Calculated properties

| crystal | case | theory | remark | a [angstrom] | c [angstrom] |
|---|---|---|---|---|---|
| As-doped layered hexagonal Al0.67Sc0.33N, held flat, with As on 2.08% of anion sites | no applied stress, one SQS realization with cell contents Al32Sc16N47As | r²SCAN | not checked against measurements | 3.443 | 4.358 |